Task: estimate the revPBE+D3(BJ) result for P-AuBr (-0.75% strain applied along the [100] axis).
Answer: hole effective mass (harmonic mean over directions) 0.732 m0

Task: estimate the DFT-PBEsol result for indium aluminum nitride (InAlN2) (P3m1, No. 156) (+1.5% isotropic strain within the (0001) plane).
Answer: atomic volume 13.3 Å^3/atom